Simulation summary

Within PBEsol + Landauer transport, Ta at the Σ9 (221)[1-10] symmetric tilt boundary in face-centred cubic Rh (substitutional solute on the Rh site, 2.31 atoms nm⁻²) (remark: the same calculation in r2SCAN missed its lab check on pure metals' clean boundaries; may not be converged) is found to have a specific resistance added to the clean boundary's of 0.109 fΩ m², a specific resistance of 0.516 fΩ m², a mean electron reflection probability of 53.7 % and a Landauer conductance per area of 1.039 ×10¹⁵ S/m².